Task: estimate the r²SCAN result for TiVS<sub>3</sub> (P2<sub>1</sub>/m).
Answer: mean Bader effective charge Q<sub>B</sub> of Ti 1.71 e, mean Bader effective charge Q<sub>B</sub> of V 1.47 e and mean Bader effective charge Q<sub>B</sub> of S -1.06 e

Task: estimate the r²SCAN result for Zr<sub>8</sub>Fe<sub>2</sub>Ni (C2/m).
Answer: mean Bader effective charge Q<sub>B</sub> of Zr 0.76 e, mean Bader effective charge Q<sub>B</sub> of Fe -2.05 e and mean Bader effective charge Q<sub>B</sub> of Ni -1.95 e

Q: What does r²SCAN give for CaYSi<sub>4</sub> (I-4m2)?
A: The mean Bader effective charge Q<sub>B</sub> of Ca is 1.36 e, the mean Bader effective charge Q<sub>B</sub> of Y is 1.64 e and the mean Bader effective charge Q<sub>B</sub> of Si is -0.75 e.

Q: What does r²SCAN give for Pd<sub>3</sub>BiSb (C2/m)?
A: The mean Bader effective charge Q<sub>B</sub> of Pd is -0.31 e, the mean Bader effective charge Q<sub>B</sub> of Bi is 0.43 e and the mean Bader effective charge Q<sub>B</sub> of Sb is 0.50 e.

Task: estimate the r2SCAN+rVV10 result for AuF (gold(I) fluoride) (P2<sub>1</sub>/m).
Answer: mean Bader effective charge Q<sub>B</sub> of Au 0.60 e and mean Bader effective charge Q<sub>B</sub> of F -0.60 e

Task: estimate the r²SCAN result for Sc<sub>2</sub>Nb<sub>4</sub>Ga<sub>3</sub>C<sub>3</sub> (C2/c).
Answer: mean Bader effective charge Q<sub>B</sub> of Sc 1.60 e, mean Bader effective charge Q<sub>B</sub> of Nb 1.29 e, mean Bader effective charge Q<sub>B</sub> of Ga -0.85 e and mean Bader effective charge Q<sub>B</sub> of C -1.93 e

Task: estimate the r2SCAN+U result for Li<sub>4</sub>MnCr<sub>3</sub>O<sub>8</sub> (C2/m).
Answer: mean Bader effective charge Q<sub>B</sub> of Li 0.90 e, mean Bader effective charge Q<sub>B</sub> of Mn 1.78 e, mean Bader effective charge Q<sub>B</sub> of Cr 1.82 e and mean Bader effective charge Q<sub>B</sub> of O -1.36 e

Q: What does r²SCAN give for ThCo3 (R-3m)?
A: The mean Bader effective charge Q<sub>B</sub> of Th is 1.30 e and the mean Bader effective charge Q<sub>B</sub> of Co is -0.43 e.

Q: What does r²SCAN give for BaAg<sub>5</sub>Ga<sub>2</sub> (Immm)?
A: The mean Bader effective charge Q<sub>B</sub> of Ba is 1.28 e, the mean Bader effective charge Q<sub>B</sub> of Ag is -0.27 e and the mean Bader effective charge Q<sub>B</sub> of Ga is 0.04 e.

Q: What does r2SCAN+rVV10 give for PbMgGeCl<sub>6</sub> (P-31c)?
A: The mean Bader effective charge Q<sub>B</sub> of Pb is 1.38 e, the mean Bader effective charge Q<sub>B</sub> of Mg is 1.74 e, the mean Bader effective charge Q<sub>B</sub> of Ge is 1.20 e and the mean Bader effective charge Q<sub>B</sub> of Cl is -0.72 e.

Q: What does r²SCAN give for Y<sub>4</sub>RhSn<sub>8</sub> (Pmm2)?
A: The mean Bader effective charge Q<sub>B</sub> of Y is 1.59 e, the mean Bader effective charge Q<sub>B</sub> of Rh is -1.24 e and the mean Bader effective charge Q<sub>B</sub> of Sn is -0.64 e.

Q: What does r2SCAN+U give for Ca2TiTaO6 (C2/m)?
A: The mean Bader effective charge Q<sub>B</sub> of Ca is 1.61 e, the mean Bader effective charge Q<sub>B</sub> of Ti is 2.09 e, the mean Bader effective charge Q<sub>B</sub> of Ta is 2.97 e and the mean Bader effective charge Q<sub>B</sub> of O is -1.38 e.